B3LYP-D4/C-PCM with no outer waters gives [Ce(NH2OH)(H2O)7]³⁺(aq) (dodecahedral, doublet, ligand bound by 1 O on N, protonated at amine N; ligand, in any protonation state: hydroxylamine) a harmonic wavenumber of the highest-frequency mode of 3839 cm-1.

B3LYP-D4/C-PCM with no outer waters gives aqueous [Fe(C2H3O2)(H2O)5]²⁺ (octahedral, sextet, ligand bound by 1 carboxyl O; ligand, in any protonation state: acetate) a harmonic wavenumber of the highest-frequency mode of 3803 cm-1.

B3LYP-D4/C-PCM with no outer waters gives aqueous-phase [Pb(NH3)3(H2O)2]2+ (roughly square pyramidal, singlet) a harmonic wavenumber of the highest-frequency mode of 3842 cm-1.

B3LYP-D4/C-PCM with no outer waters gives aqueous-phase [Ga(NH2OH)(OH)(H2O)4]2+ (octahedral, singlet, ligand bound by 1 O on N, protonated at amine N; ligand, in any protonation state: hydroxylamine) a harmonic wavenumber of the highest-frequency mode of 3813 cm-1.

B3LYP-D4/C-PCM with no outer waters gives [TiF6]2− in water (singlet state, octahedral geometry) a harmonic wavenumber of the highest-frequency mode of 573 cm-1.

B3LYP-D4/C-PCM with no outer waters gives the neutral complex [Cd(C2O4)(H2O)4] in water (octahedral, singlet, ligand bound by 2 carboxyl O; ligand, in any protonation state: oxalate) a harmonic wavenumber of the highest-frequency mode of 3828 cm-1.

B3LYP-D4/C-PCM with no outer waters gives aqueous [Mg(NO3)(H2O)5]⁺ (octahedral, singlet, ligand bound by 1 O; ligand, in any protonation state: nitrate) a harmonic wavenumber of the highest-frequency mode of 3843 cm-1.

B3LYP-D4/C-PCM with no outer waters predicts that the neutral complex [Cu(C3H4N2)(OH)] in water (linear, singlet, ligand bound by 1 ring N, protonated at ring N; ligand, in any protonation state: imidazole) has a harmonic wavenumber of the highest-frequency mode of 3799 cm-1.

B3LYP-D4/C-PCM with no outer waters predicts that [AgCl3]2− in water (trigonal planar, singlet) has a harmonic wavenumber of the highest-frequency mode of 191 cm-1.

B3LYP-D4/C-PCM with no outer waters predicts that the neutral complex [FeF2(H2O)4] in water (octahedrally coordinated, four unpaired electrons, S = 2) has a harmonic wavenumber of the highest-frequency mode of 3838 cm-1.

B3LYP-D4/C-PCM with no outer waters gives the neutral complex [Y(C6H5O7)(H2O)5] in water (dodecahedral, singlet, ligand bound by 1 alcohol OH and 2 carboxyl O, protonated at coordinated alcohol O; ligand, in any protonation state: citrate) a harmonic wavenumber of the highest-frequency mode of 3838 cm-1.

B3LYP-D4/C-PCM with no outer waters gives [Ge(C6H4O7)(OH)2(H2O)]2− in water (octahedral, singlet, ligand bound by 1 alcohol O and 2 carboxyl O; ligand, in any protonation state: citrate) a harmonic wavenumber of the highest-frequency mode of 3803 cm-1.